Relaxed structures from a DFT study of Zn on Al's site near the interface of amorphous Al2O3 on amorphous InGa3Zn2O8

They can include metastable forms and reference structures, such as a clean host or a free molecule. Learned potentials proposed many of the starting structures, and made any amorphous part.

A periodic cell (Al51Ga30In10O158Zn21, charge -1), relaxed in r2SCAN:
270
Lattice="11 0 0 0 11 0 0 0 25.3497" pbc="T T T"
Ga 8.365 3.901 0.226
O 7.863 9.372 0.23
O 0.276 9.902 0.272
In 2.503 3.898 0.432
Zn 7.572 0.33 0.712
Zn 3.594 0.688 0.679
O 5.622 7.189 0.763
Ga 9.581 9.085 0.929
Ga 5.532 5.227 0.956
Ga 3.409 7.337 1.006
O 3.674 5.468 1.149
O 5.763 3.181 1.199
O 8.947 5.457 1.164
O 1.496 7.728 1.202
In 10.98 6.18 1.273
O 8.982 2.815 1.604
O 2.97 2.293 1.686
Zn 10.929 2.859 1.696
O 3.284 10.104 1.713
O 0.351 0.974 1.758
Zn 1.429 9.736 1.896
O 8.984 10.555 2.136
O 6.269 0.344 2.167
O 0.787 4.447 2.342
O 9.86 7.797 2.333
Ga 6.035 2.087 2.611
O 5.995 5.489 2.794
Zn 8.299 6.401 2.773
O 3.912 7.822 2.768
O 7.252 7.994 3.099
Ga 10.282 0.381 3.175
Zn 8.707 3.67 3.276
Ga 5.61 7.276 3.285
Ga 3.839 9.855 3.436
Ga 2.817 2.015 3.472
In 7.282 10.009 3.465
O 0.382 9.837 3.606
O 7.291 2.442 3.912
O 4.648 2.522 3.862
Zn 4.761 4.56 3.902
O 0.94 6.702 3.863
Ga 10.721 8.074 3.958
O 2.854 0.336 4.115
Ga 1.276 4.788 4.102
O 10.024 1.866 4.296
O 8.713 5.236 4.301
Zn 2.785 7.132 4.319
O 5.41 9.776 4.38
O 1.77 2.941 4.617
O 3.107 5.217 4.669
O 8.666 10.682 4.914
O 2.945 8.911 5.028
O 5.154 7.224 5.122
Zn 1.61 10.358 5.149
Ga 8.307 1.526 5.194
Ga 5.464 2.437 5.573
O 5.895 4.24 5.606
O 10.056 8.016 5.636
O 0.522 4.699 5.841
Zn 10.674 2.921 5.961
Ga 4.622 8.847 5.955
O 6.647 1.136 6.096
In 7.795 4.994 6.21
Zn 4.791 5.854 6.357
O 8.731 2.868 6.481
In 2.397 3.842 6.621
Zn 10.763 6.341 6.598
O 4.028 2.426 6.743
In 9.141 9.579 6.689
O 0.579 10.316 6.718
O 4.546 10.442 6.975
O 7.111 9.157 7.194
O 1.367 7.066 7.448
Ga 6.321 10.798 7.379
O 9.192 5.758 7.455
O 0.901 2.514 7.555
O 6.316 6.032 7.583
O 3.67 5.097 7.724
Zn 1.419 0.66 7.818
O 4.237 8.049 7.758
Ga 0.882 8.755 7.779
O 8.867 0.252 8.067
Ga 4.443 1.892 8.448
In 8.037 2.211 8.461
O 10.135 8.856 8.467
O 6.132 1.15 8.689
Zn 2.931 6.729 8.671
Ga 3.866 9.78 8.658
In 6.212 7.806 8.761
O 3.141 0.708 8.868
Ga 5.457 4.83 8.881
O 7.133 4.013 8.99
O 2.05 9.475 8.952
Zn 8.812 5.129 9.223
Ga 0.379 2.791 9.479
O 9.602 3.224 9.487
O 4.563 3.28 9.638
O 5.514 9.691 9.597
O 0.266 0.852 9.73
O 1.769 4.029 9.692
Ga 9.597 10.924 9.777
O 4.924 6.293 9.923
O 7.836 7.245 9.945
Ga 9.55 7.878 9.906
O 10.203 6.218 10.242
Zn 1.939 0.032 10.375
Zn 6.304 0.22 10.564
O 8.211 0.985 10.557
O 2.302 6.958 10.627
Ga 3.15 3.359 10.795
O 9.787 9.459 10.971
In 0.891 5.416 11.08
O 3.069 9.835 11.327
O 2.522 1.762 11.471
O 0.168 3.289 11.614
In 9.142 2.585 11.661
Zn 7.808 6.308 11.73
Ga 4.386 6.408 11.704
Ga 2.24 8.345 11.905
O 5.333 1.032 12.039
O 3.548 4.692 12.016
O 8.273 4.477 12.156
O 6.051 6.939 12.358
Zn 3.662 0.235 12.533
Ga 1.065 1.666 12.719
O 10.283 1.111 12.837
Ga 9.847 9.108 12.825
O 8.492 7.836 12.939
O 3.499 7.491 12.991
O 0.657 8.4 12.969
O 0.605 5.728 13.071
O 1.93 0.116 13.449
Ga 6.178 1.886 13.386
Ga 6.723 8.237 13.525
O 8.018 2.137 13.606
O 5.962 3.696 13.628
Zn 10.993 4.069 13.697
Zn 4.064 4.147 13.765
Al 7.786 4.118 13.834
O 6.585 10.039 13.761
O 1.423 2.861 14.02
Al 0.712 7.042 14.166
O 9.697 10.023 14.413
Ga 9.451 0.957 14.569
O 9.404 4.137 14.702
O 7.433 5.657 14.759
Al 3.724 7.51 14.824
O 4.199 5.717 15.019
O 5.52 1.374 15.097
O 5.758 7.641 15.084
O 3.35 9.331 15.057
Al 1.981 10.503 15.08
O 2.065 6.771 15.214
O 10.353 7.265 15.241
Al 6.49 10.857 15.29
O 3.317 3.445 15.526
Al 5.858 5.816 15.639
Al 8.818 6.428 15.641
O 10.549 1.941 15.843
Al 1.469 2.524 15.79
O 8.079 0.388 15.9
Al 2.551 5.136 15.879
Al 9.97 8.966 15.89
O 2.298 0.957 16.024
O 0.681 9.668 16.019
O 8.307 8.165 16.067
Al 4.817 2.706 16.16
O 0.881 4.278 16.164
Al 9.847 3.589 16.399
O 5.854 4.13 16.464
O 5.763 9.82 16.494
Al 6.634 8.225 16.712
Al 4.084 9.398 16.686
O 8.138 2.881 16.988
O 9.004 5.218 16.966
O 4.051 7.682 16.962
O 6.667 6.392 17.2
Al 7.353 4.432 17.375
Al 8.047 1.217 17.475
O 2.704 5.339 17.621
O 2.951 10.211 17.649
O 4.388 1.944 17.652
O 1.616 2.523 17.809
Al 1.188 9.635 17.752
Al 2.751 1.035 17.905
Al 2.939 7.009 18.147
O 10.261 9.116 18.114
O 10.371 3.469 18.221
Al 1.235 4.357 18.192
O 1.472 7.975 18.228
O 6.616 0.626 18.328
O 6.936 8.572 18.44
O 9.443 0.818 18.488
O 0.963 0.199 18.604
Al 0.011 1.817 18.563
O 0.183 5.755 18.565
Al 7.32 6.863 18.922
Al 9.537 5.079 18.955
Al 10.822 7.453 18.951
O 7.57 4.798 19.097
O 9.061 6.886 19.123
Al 5.213 1.571 19.206
Al 9.54 10.247 19.347
Al 6.467 10.084 19.369
O 3.485 0.947 19.668
O 4.826 9.367 19.676
O 3.54 6.839 19.78
O 1.937 4.267 20.023
O 6.032 2.934 20.125
O 6.043 6.473 20.101
O 8.04 10.073 20.235
O 0.543 1.889 20.28
Al 1.066 0.144 20.486
Al 6.224 4.727 20.517
O 5.806 0.486 20.627
O 2.197 9.745 20.604
O 9.861 4.71 20.68
O 0.274 7.505 20.673
Al 4.987 7.847 20.66
Al 3.867 10.49 20.677
Al 3.003 5.498 20.774
O 10.516 10.322 20.786
Al 1.389 3.063 21.214
O 4.438 4.625 21.377
Al 6.64 1.849 21.475
Al 0.127 5.835 21.526
Al 1.817 8.147 21.533
O 6.324 8.579 21.669
O 1.887 6.247 21.917
O 3.674 8.198 21.908
Al 7.688 9.569 21.901
O 8.322 2.351 21.976
O 7.26 4.891 22.034
Al 8.947 4.223 22.145
O 2.762 2.459 22.237
O 1.095 0.384 22.29
O 0.503 3.99 22.396
O 4.003 10.94 22.488
Al 10.709 10.17 22.599
Al 4.196 3.417 22.656
O 9.178 9.057 22.733
O 5.696 2.488 22.842
O 9.867 6.042 22.771
O 7.186 0.093 22.87
Al 2.565 0.838 23.043
O 0.894 8.815 23.043
Al 8.511 1.353 23.459
Al 6.649 5.77 23.455
O 5.071 6.383 23.481
Al 4.285 7.907 23.502
Al 5.457 10.796 23.535
Al 9.321 7.474 23.559
O 10.018 0.482 23.881
O 9.317 3.781 23.94
Al 0.084 3.983 24.069
O 7.652 7.109 24.061
O 5.441 9.144 24.183
O 4.085 3.497 24.421
O 2.948 8.013 24.648
O 2.152 0.579 24.702
Al 5.748 2.606 24.761
O 6.692 4.577 24.834
Al 1.119 8.385 24.788
O 5.161 0.877 24.895
O 7.577 1.924 24.867
O 0.961 5.176 25.012
O 10.332 7.702 25.003
O 0.547 2.608 25.087
Al 6.648 8.195 25.086
Al 0.437 0.761 25.226

A periodic cell (Al51Ga30In10O158Zn21, charge -1), relaxed in r2SCAN:
270
Lattice="11 0 0 0 11 0 0 0 25.3497" pbc="T T T"
Ga 8.371 3.9 0.225
O 7.867 9.372 0.227
O 0.282 9.9 0.27
In 2.51 3.896 0.429
Zn 7.574 0.33 0.712
Zn 3.6 0.686 0.678
O 5.628 7.187 0.762
Ga 9.586 9.085 0.926
Ga 5.539 5.227 0.957
Ga 3.413 7.334 1.008
O 3.68 5.466 1.149
O 5.768 3.182 1.198
O 8.949 5.457 1.164
O 1.5 7.725 1.202
In 10.983 6.179 1.27
O 8.988 2.815 1.603
O 2.975 2.292 1.684
Zn 10.935 2.858 1.696
O 3.289 10.103 1.713
O 0.354 0.973 1.756
Zn 1.433 9.733 1.895
O 8.986 10.554 2.134
O 6.273 0.347 2.168
O 0.788 4.449 2.342
O 9.863 7.797 2.329
Ga 6.038 2.091 2.612
O 5.998 5.491 2.797
Zn 8.301 6.403 2.773
O 3.914 7.819 2.771
O 7.254 7.995 3.101
Ga 10.284 0.38 3.171
Zn 8.712 3.674 3.272
Ga 5.613 7.278 3.291
Ga 3.841 9.855 3.437
Ga 2.82 2.017 3.471
In 7.284 10.01 3.465
O 0.384 9.836 3.602
O 7.293 2.45 3.912
O 4.651 2.527 3.863
Zn 4.761 4.565 3.903
O 0.941 6.703 3.867
Ga 10.72 8.075 3.955
O 2.856 0.338 4.114
Ga 1.276 4.789 4.102
O 10.026 1.867 4.291
O 8.718 5.239 4.3
Zn 2.785 7.133 4.325
O 5.412 9.774 4.379
O 1.771 2.942 4.616
O 3.107 5.218 4.673
O 8.668 10.687 4.911
O 2.946 8.915 5.028
O 5.154 7.226 5.128
Zn 1.609 10.362 5.145
Ga 8.31 1.53 5.191
Ga 5.468 2.443 5.573
O 5.899 4.248 5.609
O 10.045 8.014 5.628
O 0.522 4.696 5.842
Zn 10.684 2.912 5.954
Ga 4.622 8.851 5.958
O 6.649 1.139 6.092
In 7.799 4.996 6.208
Zn 4.793 5.857 6.366
O 8.736 2.87 6.48
In 2.4 3.846 6.621
Zn 10.759 6.343 6.588
O 4.035 2.435 6.745
In 9.142 9.584 6.686
O 0.565 10.317 6.704
O 4.544 10.448 6.972
O 7.108 9.164 7.188
O 1.369 7.069 7.426
Ga 6.318 10.804 7.377
O 0.911 2.502 7.547
O 9.191 5.763 7.456
O 6.315 6.037 7.595
O 3.668 5.104 7.73
Zn 1.43 0.642 7.819
O 4.232 8.056 7.765
Ga 0.878 8.754 7.765
O 8.873 0.253 8.07
Ga 4.45 1.905 8.451
In 8.043 2.213 8.46
O 10.135 8.847 8.459
O 6.138 1.159 8.686
Zn 2.918 6.731 8.675
Ga 3.865 9.793 8.659
In 6.207 7.819 8.761
O 3.151 0.722 8.876
Ga 5.458 4.841 8.892
O 2.04 9.512 8.92
O 7.134 4.015 8.997
Zn 8.806 5.122 9.219
Ga 0.385 2.786 9.457
O 9.611 3.224 9.483
O 4.565 3.292 9.642
O 5.514 9.704 9.592
O 0.27 0.857 9.732
O 1.764 4.029 9.691
Ga 9.602 10.929 9.78
O 4.914 6.303 9.938
Ga 9.543 7.887 9.902
O 7.821 7.285 9.957
O 10.151 6.212 10.272
Zn 1.942 0.041 10.379
Zn 6.312 0.225 10.561
O 8.217 0.988 10.558
O 2.211 6.975 10.579
Ga 3.147 3.368 10.795
O 9.806 9.464 10.969
In 0.861 5.413 11.075
O 3.068 9.825 11.31
O 2.53 1.767 11.472
O 0.17 3.297 11.627
In 9.153 2.582 11.663
Zn 7.868 6.31 11.728
Ga 4.457 6.383 11.736
Ga 2.244 8.324 11.877
O 5.342 1.024 12.041
O 3.567 4.694 12.019
O 8.284 4.469 12.159
O 6.105 6.914 12.382
Zn 3.671 0.222 12.522
Ga 1.077 1.667 12.722
O 10.297 1.105 12.836
Ga 9.876 9.116 12.825
O 8.529 7.836 12.943
O 3.522 7.483 12.961
O 0.679 8.404 12.974
O 0.603 5.732 13.071
O 1.944 0.115 13.444
Ga 6.189 1.88 13.386
Ga 6.764 8.231 13.537
O 8.029 2.131 13.608
O 5.972 3.69 13.629
Zn 0.004 4.068 13.695
Zn 4.068 4.13 13.767
Al 7.797 4.114 13.836
O 6.607 10.032 13.762
O 1.438 2.862 14.021
Al 0.719 7.044 14.167
O 9.712 10.022 14.418
Ga 9.463 0.954 14.57
O 9.415 4.131 14.704
O 7.447 5.653 14.763
Al 3.74 7.505 14.803
O 4.213 5.713 15.008
O 3.365 9.323 15.047
O 5.534 1.368 15.097
O 5.77 7.638 15.082
Al 1.995 10.499 15.074
O 2.084 6.769 15.2
O 10.369 7.263 15.254
Al 6.506 10.853 15.29
O 3.332 3.442 15.528
Al 5.87 5.813 15.637
Al 8.832 6.425 15.645
O 10.562 1.938 15.844
Al 1.482 2.522 15.79
O 8.092 0.384 15.903
Al 2.564 5.136 15.875
Al 9.982 8.965 15.898
O 2.311 0.953 16.02
O 0.698 9.664 16.016
O 8.314 8.163 16.062
Al 4.831 2.702 16.159
O 0.896 4.278 16.163
Al 9.857 3.585 16.399
O 5.864 4.128 16.463
O 5.775 9.817 16.492
Al 6.642 8.221 16.713
Al 4.097 9.391 16.678
O 8.149 2.879 16.989
O 9.016 5.214 16.968
O 4.068 7.678 16.964
O 6.678 6.388 17.2
Al 7.364 4.431 17.375
Al 8.057 1.214 17.476
O 2.716 5.339 17.618
O 2.966 10.207 17.642
O 4.4 1.941 17.65
Al 1.204 9.632 17.746
O 1.629 2.519 17.806
Al 2.765 1.031 17.901
Al 2.953 7.008 18.146
O 10.268 9.113 18.103
O 10.384 3.466 18.219
Al 1.248 4.354 18.188
O 1.484 7.973 18.226
O 6.626 0.623 18.328
O 6.947 8.569 18.439
O 9.455 0.814 18.486
O 0.976 0.194 18.6
Al 0.024 1.812 18.559
O 0.195 5.752 18.563
Al 7.33 6.859 18.922
Al 10.834 7.45 18.947
Al 9.548 5.076 18.953
O 7.579 4.796 19.097
O 9.072 6.884 19.121
Al 5.224 1.567 19.205
Al 9.55 10.242 19.342
Al 6.477 10.081 19.367
O 3.496 0.942 19.665
O 4.837 9.363 19.676
O 3.549 6.837 19.781
O 1.947 4.264 20.02
O 6.041 2.931 20.125
O 6.052 6.471 20.1
O 8.05 10.07 20.233
O 0.554 1.885 20.276
Al 1.076 0.14 20.483
Al 6.233 4.724 20.516
O 5.816 0.483 20.626
O 2.208 9.742 20.602
O 9.87 4.707 20.678
O 0.284 7.503 20.67
Al 4.996 7.844 20.661
Al 3.878 10.488 20.676
Al 3.012 5.495 20.773
O 10.527 10.315 20.781
Al 1.397 3.06 21.21
O 4.447 4.622 21.376
Al 6.649 1.847 21.475
Al 0.135 5.833 21.523
Al 1.827 8.144 21.532
O 6.334 8.575 21.669
O 1.895 6.244 21.916
O 3.682 8.196 21.909
Al 7.697 9.567 21.899
O 8.331 2.349 21.975
O 7.268 4.889 22.034
Al 8.956 4.221 22.143
O 2.769 2.456 22.234
O 1.103 0.381 22.287
O 0.51 3.987 22.393
O 4.011 10.938 22.487
Al 10.718 10.167 22.595
Al 4.203 3.414 22.654
O 9.186 9.055 22.731
O 5.703 2.485 22.841
O 9.875 6.041 22.768
O 7.194 0.091 22.87
Al 2.572 0.835 23.04
O 0.903 8.812 23.041
Al 8.519 1.351 23.459
Al 6.656 5.768 23.453
O 5.079 6.381 23.479
Al 4.291 7.905 23.503
Al 5.464 10.794 23.535
Al 9.328 7.472 23.557
O 10.026 0.48 23.879
O 9.324 3.781 23.939
Al 0.091 3.981 24.067
O 7.659 7.107 24.059
O 5.447 9.142 24.182
O 4.091 3.495 24.419
O 2.953 8.01 24.649
O 2.158 0.576 24.7
Al 5.755 2.606 24.761
O 6.698 4.575 24.832
Al 1.125 8.383 24.787
O 5.169 0.876 24.896
O 7.585 1.923 24.866
O 0.966 5.175 25.011
O 10.338 7.7 25.001
O 0.554 2.607 25.085
Al 6.654 8.193 25.085
Al 0.443 0.759 25.224

A periodic cell (Al51Ga30In10O158Zn21, charge +1), relaxed in r2SCAN:
270
Lattice="11 0 0 0 11 0 0 0 25.3497" pbc="T T T"
Ga 8.363 3.912 0.244
O 7.869 9.388 0.225
O 0.289 9.909 0.28
In 2.514 3.903 0.441
Zn 7.567 0.342 0.734
Zn 3.616 0.685 0.696
O 5.603 7.185 0.717
Ga 9.585 9.098 0.934
Ga 5.541 5.232 0.968
Ga 3.432 7.335 1.008
O 5.796 3.199 1.211
O 3.683 5.464 1.172
O 8.939 5.468 1.177
O 1.512 7.728 1.204
In 10.975 6.197 1.278
O 8.968 2.824 1.624
O 2.995 2.297 1.684
Zn 10.914 2.87 1.703
O 3.292 10.107 1.728
O 0.36 0.992 1.762
Zn 1.442 9.705 1.901
O 8.973 10.56 2.141
O 6.262 0.364 2.19
O 0.769 4.462 2.339
O 9.849 7.805 2.336
Ga 6.023 2.106 2.631
O 5.999 5.513 2.807
Zn 8.288 6.415 2.783
O 3.92 7.82 2.779
Ga 10.284 0.383 3.15
O 7.237 8.009 3.096
Zn 8.672 3.7 3.278
Ga 5.607 7.29 3.335
Ga 2.807 2.02 3.463
Ga 3.839 9.872 3.451
In 7.269 10.019 3.477
O 0.363 9.834 3.591
O 4.63 2.555 3.874
Zn 4.746 4.59 3.898
O 0.921 6.721 3.873
O 7.259 2.477 3.952
Ga 10.688 8.083 3.968
O 2.85 0.352 4.132
Ga 1.245 4.819 4.087
O 9.995 1.858 4.265
O 8.706 5.254 4.325
Zn 2.769 7.143 4.307
O 5.4 9.782 4.406
O 1.735 2.951 4.587
O 3.086 5.221 4.686
O 8.627 10.694 4.941
O 2.922 8.918 5.026
Zn 1.578 10.357 5.114
Ga 8.299 1.539 5.201
O 5.137 7.235 5.16
Ga 5.469 2.48 5.573
O 5.876 4.289 5.628
O 10.013 8.011 5.645
Zn 10.707 2.893 5.828
O 0.5 4.7 5.834
Ga 4.583 8.857 5.971
O 6.643 1.188 6.138
In 7.784 4.996 6.228
Zn 4.768 5.875 6.4
O 8.762 2.872 6.492
In 2.419 3.864 6.534
Zn 10.713 6.327 6.58
In 9.089 9.583 6.699
O 0.512 10.301 6.664
O 4.032 2.452 6.75
O 4.488 10.457 6.98
O 7.046 9.184 7.19
O 0.933 2.428 7.411
Ga 6.262 10.825 7.358
O 9.152 5.782 7.506
O 1.312 7.046 7.454
Zn 1.517 0.569 7.715
O 6.273 6.058 7.655
Ga 0.829 8.742 7.726
O 3.62 5.098 7.751
O 4.159 8.055 7.782
O 8.822 0.246 8.11
In 7.994 2.199 8.438
Ga 4.42 1.933 8.467
O 10.106 8.847 8.462
O 6.089 1.153 8.706
Zn 2.836 6.708 8.7
Ga 3.815 9.799 8.664
In 6.135 7.855 8.76
O 3.114 0.754 8.885
O 7.065 3.987 8.942
Ga 5.387 4.852 8.905
O 1.978 9.567 8.853
Ga 0.319 2.721 9.156
Zn 8.711 5.091 9.225
O 9.605 3.231 9.514
O 5.425 9.697 9.628
O 0.187 0.899 9.735
O 4.474 3.317 9.675
O 1.531 3.986 9.742
Ga 9.544 10.954 9.823
Ga 9.484 7.924 9.89
O 4.786 6.301 9.971
O 7.725 7.504 10.015
Zn 1.842 0.063 10.332
O 9.899 6.216 10.445
Zn 6.283 0.201 10.537
O 8.166 1.016 10.6
O 1.885 6.963 10.587
Ga 3.003 3.405 10.753
O 9.786 9.479 11.01
In 0.643 5.37 11.161
O 2.932 9.82 11.272
O 2.413 1.79 11.444
In 9.121 2.665 11.626
Zn 7.924 6.398 11.67
Ga 4.458 6.328 11.784
Ga 2.167 8.299 11.839
O 7.959 4.447 11.889
O 5.266 0.913 12.027
O 0.034 3.526 12.044
O 3.308 4.765 11.996
O 6.115 6.875 12.408
Zn 3.569 0.191 12.466
Ga 1.051 1.705 12.747
O 10.241 1.18 12.8
O 3.493 7.49 12.907
Ga 9.854 9.145 12.857
O 0.678 8.458 13.031
O 8.556 7.793 13.082
O 0.089 5.929 13.326
Ga 6.062 1.793 13.364
O 5.565 3.585 13.429
Al 7.241 4.165 13.442
O 1.887 0.151 13.467
Ga 6.754 8.24 13.541
O 7.884 2.352 13.593
Zn 3.644 3.94 13.719
O 6.636 10.049 13.766
O 9.818 5.394 13.914
O 1.773 2.889 13.989
Zn 0.068 3.874 14.032
Al 0.703 7.271 14.352
O 9.694 10.102 14.426
Ga 9.344 1.008 14.478
O 7.377 5.5 14.597
Al 3.764 7.501 14.735
O 4.176 5.672 14.95
O 5.725 7.595 15.038
O 3.346 9.315 15.04
O 5.526 1.345 15.115
Al 1.992 10.526 15.087
Al 8.904 6.476 15.248
O 2.111 6.789 15.179
Al 6.51 10.834 15.312
O 10.401 2.322 15.415
O 10.425 7.447 15.459
Al 5.842 5.76 15.569
O 3.362 3.479 15.726
Al 1.73 2.622 15.831
O 8.092 0.439 15.891
Al 2.609 5.206 15.92
O 8.232 8.17 15.898
O 2.305 0.978 16.049
O 0.904 4.296 16.039
Al 9.907 9.07 15.992
O 0.676 9.761 16.031
Al 4.88 2.682 16.196
O 5.932 4.081 16.377
O 9.044 5.165 16.545
O 5.772 9.778 16.476
Al 9.905 3.603 16.579
Al 6.629 8.166 16.674
Al 4.093 9.366 16.672
O 8.226 2.889 17.03
O 4.079 7.66 16.986
O 6.695 6.333 17.119
Al 7.443 4.489 17.241
Al 8.062 1.231 17.497
O 2.97 10.205 17.628
O 4.425 1.919 17.679
O 2.68 5.377 17.659
Al 1.208 9.658 17.744
O 1.633 2.563 17.813
Al 2.789 1.017 17.946
O 10.234 9.149 18.062
Al 2.96 7.047 18.189
O 1.467 7.989 18.214
O 6.647 0.596 18.315
O 10.417 3.472 18.292
Al 1.305 4.378 18.333
O 6.963 8.521 18.397
O 9.509 0.837 18.45
O 1.013 0.222 18.621
O 0.172 5.728 18.558
Al 0.066 1.821 18.658
Al 7.346 6.813 18.875
Al 10.841 7.442 18.938
O 7.691 4.811 18.985
Al 9.558 5.085 19.101
O 9.092 6.878 19.094
Al 5.253 1.547 19.231
Al 6.495 10.034 19.348
Al 9.571 10.265 19.343
O 3.509 0.926 19.687
O 4.85 9.341 19.65
O 3.555 6.837 19.812
O 6.059 6.416 20.042
O 6.099 2.919 20.124
O 1.966 4.28 20.08
O 8.071 10.077 20.204
O 0.598 1.897 20.334
Al 1.119 0.134 20.517
Al 6.214 4.699 20.545
O 5.835 0.463 20.62
O 2.225 9.728 20.592
O 0.315 7.47 20.661
Al 5.03 7.824 20.652
Al 3.907 10.453 20.695
O 9.904 4.687 20.762
Al 3.04 5.515 20.838
O 10.552 10.329 20.775
Al 1.431 3.066 21.286
O 4.462 4.594 21.379
Al 6.677 1.813 21.5
Al 1.848 8.153 21.547
Al 0.172 5.84 21.611
O 6.394 8.546 21.596
O 3.719 8.234 21.898
Al 7.718 9.572 21.881
O 8.352 2.353 21.993
O 7.274 4.896 22.03
O 1.931 6.275 21.971
Al 8.941 4.208 22.195
O 1.135 0.367 22.304
O 2.799 2.445 22.264
O 0.574 4.029 22.446
O 4.035 10.938 22.492
Al 10.73 10.173 22.611
Al 4.228 3.404 22.683
O 9.199 9.067 22.724
O 7.204 0.106 22.842
O 5.723 2.476 22.848
O 9.883 6.056 22.807
O 0.91 8.811 23.042
Al 2.6 0.823 23.067
O 5.074 6.38 23.406
Al 8.54 1.352 23.478
Al 6.656 5.781 23.456
Al 4.298 7.908 23.503
Al 5.482 10.806 23.548
Al 9.325 7.492 23.576
O 10.048 0.484 23.879
O 9.335 3.783 23.962
Al 0.1 3.996 24.105
O 7.655 7.121 24.06
O 5.474 9.142 24.147
O 4.113 3.501 24.439
O 2.964 8.017 24.648
O 2.175 0.575 24.719
Al 5.772 2.61 24.779
O 6.7 4.583 24.828
Al 1.133 8.388 24.795
O 5.185 0.878 24.91
O 7.595 1.921 24.873
O 0.974 5.194 25.033
O 10.338 7.719 25.014
O 0.569 2.613 25.1
Al 6.66 8.207 25.09
Al 0.463 0.764 25.243
